First-principles data

Mo2GeSiAs2 (space group Cm) | r²SCAN | elastic shear modulus: 103 GPa | E: 252 GPa
Sc3ReOs2Ge2B (space group Amm2, No. 38) | r²SCAN | elastic shear modulus: 104 GPa | E: 263 GPa
Ti3Ta3N7 (space group R3, No. 146) | GGA-PBEsol | elastic shear modulus: 175 GPa | E: 436 GPa
Be2GeSiN4 (space group Pmn2_1, No. 31) | r²SCAN | elastic shear modulus: 174 GPa | E: 415 GPa
LiAsSe2 (space group R-3m, No. 166) | r2SCAN+rVV10 | elastic shear modulus: 34 GPa | E: 83 GPa
InGe3Te (space group R-3m, No. 166) | r2SCAN+rVV10 | elastic shear modulus: 26 GPa | E: 63 GPa
MgHg3Te4 (space group I-42m) | r2SCAN+rVV10 | elastic shear modulus: 13 GPa | E: 35 GPa
RhSn (space group P6/mmm, No. 191) | r²SCAN | elastic shear modulus: 78 GPa | E: 198 GPa
ZnBe31O32 (space group P3m1, No. 156) | r²SCAN | elastic shear modulus: 158 GPa | E: 383 GPa
MgGa3ZrN5 (space group R3m, No. 160) | r²SCAN | elastic shear modulus: 94 GPa | E: 241 GPa
AgSc2AsTe2 (space group R-3m, No. 166) | r2SCAN+rVV10 | elastic shear modulus: 32 GPa | E: 83 GPa
ZnGa4P4S (space group R3m) | r2SCAN+rVV10 | elastic shear modulus: 52 GPa | E: 131 GPa
K3Na2AlGe2S8 (space group P-1, No. 2) | r²SCAN | elastic shear modulus: 9 GPa | E: 22 GPa
Nb5C4O (space group R-3m, No. 166) | r²SCAN | elastic shear modulus: 124 GPa | E: 324 GPa
Mo2CS2 (space group R-3m, No. 166) | r2SCAN+rVV10 | elastic shear modulus: 57 GPa | E: 141 GPa
Zn2Pt2GeO8 (space group C2/m) | r²SCAN | elastic shear modulus: 56 GPa | E: 149 GPa
GaSi2Se (space group P-3m1, No. 164) | r2SCAN+rVV10 | elastic shear modulus: 30 GPa
Pr23Ir7Tl4 (space group P6_3mc, No. 186) | r²SCAN | elastic shear modulus: 21 GPa | E: 56 GPa
MgSb2Se2S2 (space group C2/m) | r²SCAN | elastic shear modulus: 11 GPa | E: 28 GPa
La2IrSi3 (space group P6/mmm, No. 191) | r²SCAN | elastic shear modulus: 65 GPa | E: 161 GPa
BaLaY3Si3O13 (space group P6_3, No. 173) | r²SCAN | elastic shear modulus: 64 GPa | E: 165 GPa
TiGeTe (space group P4/nmm, No. 129) | r2SCAN+rVV10 | elastic shear modulus: 41 GPa | E: 97 GPa
Li12Ca2La2Te3 (space group P4/nmm, No. 129) | GGA-PBEsol | elastic shear modulus: 13 GPa | E: 33 GPa
CaCuPt2O6 (space group Cmmm, No. 65) | r2SCAN+U | elastic shear modulus: 61 GPa | E: 166 GPa
ZnCoO2 (space group Pmc2_1, No. 26) | r2SCAN+U | elastic shear modulus: 38.2 GPa | E: 106 GPa
Y2O(TeO3)2 (space group P42/ncm) | r²SCAN | elastic shear modulus: 48 GPa | E: 125 GPa
Be5Si3 (space group P3m1) | GGA-PBEsol | elastic shear modulus: 29 GPa | E: 77 GPa
CsY4BiTe4 (space group R-3m, No. 166) | r²SCAN | elastic shear modulus: 25 GPa | E: 63 GPa
BeSc2S4 (space group Fd-3m, No. 227) | r2SCAN+rVV10 | elastic shear modulus: 49 GPa | E: 123 GPa
YNi2InO7 (space group Imma) | r2SCAN+U | elastic shear modulus: 116 GPa | E: 294 GPa
HfTaTe (space group P4/nmm, No. 129) | r2SCAN+rVV10 | elastic shear modulus: 42 GPa | E: 103 GPa
CuMg3O4 (space group I4/mmm, No. 139) | r2SCAN+U+rVV10 | elastic shear modulus: 110 GPa | E: 273 GPa